* GeSi3 (P-4m2), Ga substituting for Ge, an ordered alloy: DD-RSH-CAM nearest-neighbor Ga-Si distance (charge state 0) 2.39 angstrom, displacement of Ga from the lattice site in charge state 0 0.02 angstrom